{"formula": "aqueous conversion of [RuOF4(H2O)] (octahedral, triplet) to [RuOF4(H2O)] (octahedral, singlet)", "xc": "PBE0-D3(BJ)/SMD//B3LYP-D4 with no outer waters", "remark": "not checked against measurements", "standard Gibbs energy difference (products − reactants) at 25 °C [kJ mol⁻¹]": 7.6}
{"formula": "the aqueous conversion of [Hg(C3H4N2)(H2O)5]²⁺ (octahedral, singlet, ligand bound by 1 ring N, protonated at ring N) to [Hg(C3H4N2)(H2O)3]²⁺ (seesaw, singlet, ligand bound by 1 ring N, protonated at ring N)", "case": "balanced by liquid water; ligand, in any protonation state: imidazole", "xc": "ωB97M-V/SMD//B3LYP-D4 with 12 explicit outer waters and a learned potential's vibrations", "remark": "not checked against measurements; unsure by about 10 kJ/mol", "standard Gibbs energy difference (products − reactants) at 25 °C [kJ mol⁻¹]": 14.0}
{"formula": "the aqueous conversion of [TiO(C4H6O6)(H2O)4]²⁺ (distorted octahedral, singlet, ligand bound by 1 carboxyl O, protonated at alcohol O ×2 and carboxyl O ×2) to [TiO(C4H6O6)(H2O)3]²⁺ (octahedral, singlet, ligand bound by 1 alcohol OH and 1 carboxyl O, protonated at alcohol O, carboxyl O ×2 and coordinated alcohol O)", "case": "balanced by liquid water; ligand, in any protonation state: L-tartrate", "xc": "r2SCAN-D4/SMD//B3LYP-D4 with no outer waters", "remark": "not checked against measurements", "standard Gibbs energy difference (products − reactants) at 25 °C [kJ mol⁻¹]": -3.8}
{"formula": "aqueous conversion of [NbO(C2H4NO2)(OH)2(H2O)] (distorted octahedral, singlet, ligand bound by 1 amine N and 1 carboxyl O) to [NbO(C2H4NO2)(OH)2] (square pyramidal, singlet, ligand bound by 1 amine N and 1 carboxyl O)", "case": "balanced by liquid water; ligand, in any protonation state: glycinate", "xc": "r2SCAN-D4/SMD//B3LYP-D4 with no outer waters", "remark": "not checked against measurements", "standard Gibbs energy difference (products − reactants) at 25 °C [kJ mol⁻¹]": 11.1}
{"formula": "the aqueous conversion of [Bi(NH3)5(H2O)3]³⁺ (square antiprismatic, singlet) to [Bi(NH3)5(H2O)2]³⁺ (capped trigonal prismatic, singlet)", "case": "balanced by liquid water", "xc": "ωB97M-V/SMD//B3LYP-D4 with 12 explicit outer waters and a learned potential's vibrations", "remark": "not checked against measurements; unsure by about 10 kJ/mol", "standard Gibbs energy difference (products − reactants) at 25 °C [kJ mol⁻¹]": 26.0}
{"formula": "aqueous conversion of [Cu(CN)2(H2O)2]⁻ (roughly seesaw, singlet, ligand bound by 2 C) to [Cu(CN)2(H2O)]⁻ (T-shaped, singlet, ligand bound by 2 C)", "case": "balanced by liquid water; ligand, in any protonation state: cyanide", "xc": "ωB97M-V/SMD//B3LYP-D4 with no outer waters", "remark": "not checked against measurements", "standard Gibbs energy difference (products − reactants) at 25 °C [kJ mol⁻¹]": -12.3}
{"formula": "aqueous conversion of [Fe(CN)3(H2O)3]⁻ (octahedral, quintet, ligand bound by 3 C) to [Fe(CN)3(H2O)2]⁻ (trigonal bipyramidal, quintet, ligand bound by 3 C)", "case": "balanced by liquid water; ligand, in any protonation state: cyanide", "xc": "PBE0-D3(BJ)/SMD//B3LYP-D4 with no outer waters", "remark": "not checked against measurements; a species may have a lower form", "standard Gibbs energy difference (products − reactants) at 25 °C [kJ mol⁻¹]": -14.1}
{"formula": "aqueous conversion of [Hf(C2H5NO2)(OH)4(H2O)] (distorted octahedral, singlet, ligand bound by 1 carboxyl O, protonated at amine N) to [Hf(C2H4NO2)(OH)3(H2O)] (octahedral, singlet, ligand bound by 1 amine N and 1 carboxyl O)", "case": "balanced by liquid water; ligand, in any protonation state: glycinate", "xc": "ωB97M-V/SMD//B3LYP-D4 with no outer waters", "remark": "not checked against measurements", "standard Gibbs energy difference (products − reactants) at 25 °C [kJ mol⁻¹]": -19.9}
{"formula": "the aqueous conversion of [Mn(C6H5O7)(H2O)4]⁻ (octahedral, sextet, ligand bound by 2 carboxyl O, protonated at alcohol O) to [Mn(C6H5O7)(H2O)3]⁻ (octahedral, sextet, ligand bound by 1 alcohol OH and 2 carboxyl O, protonated at coordinated alcohol O)", "case": "balanced by liquid water; ligand, in any protonation state: citrate", "xc": "PBE0-D3(BJ)/SMD//B3LYP-D4 with no outer waters", "remark": "not checked against measurements", "standard Gibbs energy difference (products − reactants) at 25 °C [kJ mol⁻¹]": -23.6}
{"formula": "aqueous conversion of [Ce(NO3)(OH)(H2O)6]⁺ (distorted tricapped trigonal prismatic, doublet, ligand bound by 2 O) to [Ce(NO3)(OH)(H2O)4]⁺ (pentagonal bipyramidal, doublet, ligand bound by 2 O)", "case": "balanced by liquid water; ligand, in any protonation state: nitrate", "xc": "ωB97M-V/SMD//B3LYP-D4 with no outer waters", "remark": "not checked against measurements", "standard Gibbs energy difference (products − reactants) at 25 °C [kJ mol⁻¹]": 10.5}
{"formula": "aqueous conversion of [Cu(CH2N5)(H2O)5]⁺ (octahedral, doublet, ligand bound by 1 ring N) to [Cu(CH2N5)(H2O)4]⁺ (square pyramidal, doublet, ligand bound by 1 ring N)", "case": "balanced by liquid water; ligand, in any protonation state: 5-aminotetrazolate", "xc": "LC-ωPBE-D3(BJ)/SMD//B3LYP-D4 with no outer waters", "remark": "not checked against measurements", "standard Gibbs energy difference (products − reactants) at 25 °C [kJ mol⁻¹]": -4.4}
{"formula": "aqueous conversion of [YF3(OH)(H2O)2]⁻ (distorted octahedral, singlet) to [YF3(OH)(H2O)]⁻ (trigonal bipyramidal, singlet)", "case": "atom balance closed with H2O(liq)", "xc": "PBE0-D3(BJ)/SMD//B3LYP-D4 with no outer waters", "remark": "not checked against measurements", "standard Gibbs energy difference (products − reactants) at 25 °C [kJ mol⁻¹]": 0.3}
{"formula": "the aqueous conversion of [CoF6]³⁻ (octahedral, singlet) to [CoF6]³⁻ (octahedral, quintet)", "xc": "ωB97M-V/SMD//B3LYP-D4 with no outer waters", "remark": "not checked against measurements; a species may have a lower form", "standard Gibbs energy difference (products − reactants) at 25 °C [kJ mol⁻¹]": -8.5}
{"formula": "the aqueous conversion of [Cd(C2O4)(H2O)4] (octahedral, singlet, ligand bound by 2 carboxyl O) to [Cd(C2O4)(H2O)5] (pentagonal bipyramidal, singlet, ligand bound by 2 carboxyl O)", "case": "balanced by liquid water; ligand, in any protonation state: oxalate", "xc": "LC-ωPBE-D3(BJ)/SMD//B3LYP-D4 with no outer waters", "remark": "not checked against measurements", "standard Gibbs energy difference (products − reactants) at 25 °C [kJ mol⁻¹]": 10.5}
{"formula": "aqueous conversion of [Cu(C2H5O7P2)(OH)(H2O)2]²⁻ (square pyramidal, doublet, ligand bound by 2 phosphoryl O, protonated at alcohol O and phosphoryl O) to [Cu(C2H5O7P2)(OH)(H2O)]²⁻ (seesaw, doublet, ligand bound by 2 phosphoryl O, protonated at alcohol O and phosphoryl O)", "case": "balanced by liquid water; ligand, in any protonation state: 1-hydroxyethane-1,1-diphosphonate", "xc": "LC-ωPBE-D3(BJ)/SMD//B3LYP-D4 with no outer waters", "remark": "not checked against measurements", "standard Gibbs energy difference (products − reactants) at 25 °C [kJ mol⁻¹]": 1.7}
{"formula": "aqueous conversion of [Bi(C4H4O6)(H2O)5]⁺ (distorted pentagonal bipyramidal, singlet, ligand bound by 1 alcohol O and 1 carboxyl O, protonated at alcohol O and carboxyl O) to [Bi(C4H4O6)(H2O)2]⁺ (square pyramidal, singlet, ligand bound by 1 alcohol O, 1 alcohol OH and 1 carboxyl O, protonated at carboxyl O and coordinated alcohol O)", "case": "balanced by liquid water; ligand, in any protonation state: L-tartrate", "xc": "ωB97M-V/SMD//B3LYP-D4 with no outer waters", "remark": "not checked against measurements", "standard Gibbs energy difference (products − reactants) at 25 °C [kJ mol⁻¹]": 5.2}
{"formula": "the aqueous conversion of [Mn(C6H5N3)(H2O)5]²⁺ (octahedral, sextet, ligand bound by 1 ring N, protonated at ring N) to [Mn(C6H5N3)(H2O)6]²⁺ (pentagonal bipyramidal, sextet, ligand bound by 1 ring N, protonated at ring N)", "case": "balanced by liquid water; ligand, in any protonation state: benzotriazole", "xc": "PBE0-D3(BJ)/SMD//B3LYP-D4 with no outer waters", "remark": "not checked against measurements", "standard Gibbs energy difference (products − reactants) at 25 °C [kJ mol⁻¹]": 27.9}
{"formula": "aqueous conversion of [CoF4(OH)(H2O)]²⁻ (octahedral, singlet) to [CoF4(OH)]²⁻ (trigonal bipyramidal, quintet)", "case": "atom balance closed with H2O(liq)", "xc": "LC-ωPBE-D3(BJ)/SMD//B3LYP-D4 with no outer waters", "remark": "not checked against measurements", "standard Gibbs energy difference (products − reactants) at 25 °C [kJ mol⁻¹]": -39.5}
{"formula": "aqueous conversion of [Cu(C5H7NO4)(H2O)]⁻ (distorted T-shaped, singlet, ligand bound by 1 amine N and 1 carboxyl O) to [Cu(C5H7NO4)(H2O)2]⁻ (T-shaped, singlet, ligand bound by 1 amine N)", "case": "balanced by liquid water; ligand, in any protonation state: L-glutamate", "xc": "LC-ωPBE-D3(BJ)/SMD//B3LYP-D4 with no outer waters", "remark": "not checked against measurements", "standard Gibbs energy difference (products − reactants) at 25 °C [kJ mol⁻¹]": 12.7}
{"formula": "aqueous conversion of [Ni(HO2)3(H2O)3]⁻ (octahedral, triplet, ligand bound by 3 O, protonated at O ×3) to [Ni(HO2)3(H2O)2]⁻ (square pyramidal, triplet, ligand bound by 3 O, protonated at O ×3)", "case": "balanced by liquid water; ligand, in any protonation state: peroxide", "xc": "r2SCAN-D4/SMD//B3LYP-D4 with no outer waters", "remark": "not checked against measurements", "standard Gibbs energy difference (products − reactants) at 25 °C [kJ mol⁻¹]": 16.6}
{"formula": "aqueous conversion of [Al(C3H3O4)(H2O)4]²⁺ (octahedral, singlet, ligand bound by 2 carboxyl O, protonated at carboxyl O) to [Al(C3H3O4)(H2O)5]²⁺ (octahedral, singlet, ligand bound by 1 carboxyl O, protonated at carboxyl O)", "case": "balanced by liquid water; ligand, in any protonation state: malonate", "xc": "LC-ωPBE-D3(BJ)/SMD//B3LYP-D4 with no outer waters", "remark": "not checked against measurements", "standard Gibbs energy difference (products − reactants) at 25 °C [kJ mol⁻¹]": -0.2}
{"formula": "aqueous conversion of [Ta(C5H7O2)(OH)4] (octahedral, singlet, ligand bound by 2 carbonyl O) to [TaO(C5H7O2)(OH)2] (square pyramidal, singlet, ligand bound by 2 carbonyl O)", "case": "balanced by liquid water; ligand, in any protonation state: acetylacetonate", "xc": "ωB97M-V/SMD//B3LYP-D4 with no outer waters", "remark": "not checked against measurements", "standard Gibbs energy difference (products − reactants) at 25 °C [kJ mol⁻¹]": 24.2}
{"formula": "aqueous conversion of [Cu(CHO2)(H2O)5]⁺ (octahedral, doublet, ligand bound by 1 carboxyl O) to [Cu(CHO2)(H2O)4]⁺ (square pyramidal, doublet, ligand bound by 1 carboxyl O)", "case": "balanced by liquid water; ligand, in any protonation state: formate", "xc": "ωB97M-V/SMD//B3LYP-D4 with no outer waters", "remark": "not checked against measurements", "standard Gibbs energy difference (products − reactants) at 25 °C [kJ mol⁻¹]": -0.4}
{"formula": "aqueous conversion of [Cu(C2H3N3)(H2O)2]⁺ (T-shaped, singlet, ligand bound by 1 ring N, protonated at ring N) to [Cu(C2H3N3)(H2O)]⁺ (linear, singlet, ligand bound by 1 ring N, protonated at ring N)", "case": "balanced by liquid water; ligand, in any protonation state: 1,2,3-triazole", "xc": "ωB97M-V/SMD//B3LYP-D4 with no outer waters", "remark": "not checked against measurements", "standard Gibbs energy difference (products − reactants) at 25 °C [kJ mol⁻¹]": -1.4}